Simulation summary

Formula; Symmetry; Case; Method; Remark; Result
ZnTe; F-43m; +2.25% biaxial strain in the (001) plane, other dimensions held; bond-order (force field); -; "energy difference ΔE with respect to the unstrained lattice 9.867 meV atom⁻¹; average in-plane stress (tensile positive) 2.368 GPa"
WSSe; P-3m1; +0.75% uniaxial strain along [11-20]; optB88-vdW; -; "energy difference ΔE with respect to the unstrained lattice 0.704 meV atom⁻¹; stress along the uniaxial loading direction (positive for tension) 1.463 GPa"
VHf2NbC4; Pmmm; -; TPSS; -; D(E) averaged from about 0.2 eV below to about 0.2 eV above E_F 0.399 states/eV per atom
RuFe2Pd; P4/mmm; -; PBEsol; not the ground state; net magnetic moment μ 1.8 Bohr magnetons per atom